Computed values

NaPuCO5 (P63/mmc) (+3.6% biaxial strain in the (11-20) plane, other dimensions held) was studied in PBE0, where its calculated bandgap equals 5.22 eV.